First-principles data

r2SCAN run on Y4PdGe8 (space group Pmm2, orthorhombic) finished: absorption of a small sphere in water (400 to 700 nm) = 16 μm²/μm³, absorption of a small sphere in water (700 to 1350 nm) = 6.2 μm²/μm³
r2SCAN run on Pt2AuAl2 (space group P4/mbm, tetragonal) finished: absorption of a small sphere in water (400 to 700 nm) = 13 μm²/μm³, absorption of a small sphere in water (700 to 1350 nm) = 6.4 μm²/μm³
r2SCAN run on Sc2Pt4AlSi (space group Amm2, orthorhombic) finished: absorption of a small sphere in water (400 to 700 nm) = 12 μm²/μm³, absorption of a small sphere in water (700 to 1350 nm) = 5.1 μm²/μm³
r2SCAN run on Ti4AlN2 (space group Cmcm, orthorhombic) finished: absorption of a small sphere in water (400 to 700 nm) = 15 μm²/μm³, absorption of a small sphere in water (700 to 1350 nm) = 5.5 μm²/μm³